PET-OMat-S (machine-learned potential) predicts that 4H-SiC (-1.2% biaxial strain in the (0001) plane) has a strain energy of 5.641 meV/atom and a mean in-plane stress σ$_∥$ (positive = tensile) of -7.347 GPa.

PET-OMat-S (machine-learned potential) gives MoNb in Cmmm, no. 65 (+1.5% biaxial strain in the (100) plane) a strain energy of 8.039 meV/atom and a mean in-plane stress σ$_∥$ (positive = tensile) of 5.021 GPa.

PET-OMat-S (machine-learned potential) predicts that AgCo$_4$ in C2, no. 5 (+6.75% shear strain between [100] and [010]) has a strain energy of 10.18 meV/atom and a tangential stress of 3.828 GPa.

PET-MAD-S 1.6 (machine-learned potential) gives Ca$_2$Si$_3$C in R32, no. 155 (+1.2% uniaxial strain along [1-100]) a strain energy of 0.726 meV/atom and a stress along the uniaxial loading direction (positive for tension) of 1.054 GPa.

PET-OMat-S (machine-learned potential) predicts that CoWGe in P-62m, no. 189 (-2% biaxial strain in the (10-10) plane) has a strain energy of 12.68 meV/atom and a mean in-plane stress σ$_∥$ (positive = tensile) of -7.461 GPa.

GGA-PBEsol predicts that Mo$_2$TlScO$_8$ in P-3m1, no. 164 (+1.2% uniaxial strain along [0001]) has a strain energy of 0.085 meV/atom and a stress along the uniaxial loading direction (positive for tension) of 0.365 GPa.

MACE-MPA-0 (machine-learned potential) gives a freestanding sheet of ordered VSe$_{1.5}$Te$_{0.5}$ (-2.4% biaxial strain in its plane) a strain energy of 10.48 meV/atom and an average in-plane stress (tensile positive) of -2.229 N/m.

DFT-LDA gives Sn$_2$Sb$_2$Se$_5$ in Cm, no. 8 (-2% uniaxial strain along [100]) a strain energy of 2.067 meV/atom and a stress along the uniaxial loading direction (positive for tension) of -1.233 GPa.

GGA-PBE predicts that WZnO$_4$ in P2/c, no. 13 (+1% biaxial strain in the (100) plane) has a strain energy of 1.483 meV/atom and a mean in-plane stress σ$_∥$ (positive = tensile) of 2.282 GPa.

GFN1-xTB (tight binding) predicts that ordered Sn$_{0.25}$Ge$_{0.75}$ in R3m, no. 160 (-1% biaxial strain in the (11-20) plane) has a strain energy of 1.810 meV/atom and a mean in-plane stress σ$_∥$ (positive = tensile) of -1.055 GPa.

PET-OMat-S (machine-learned potential) gives TaWC2 in R-3m (+1.6% uniaxial strain along [1-100]) a strain energy of 3.658 meV/atom and a stress along the uniaxial loading direction (positive for tension) of 6.512 GPa.

MACE-MPA-0 (machine-learned potential) predicts that a freestanding sheet of FeSe (-1% uniaxial strain along a shortest lattice vector) has a strain energy of 0.249 meV/atom and a uniaxial stress as force per unit width (positive for tension) of -0.238 N/m.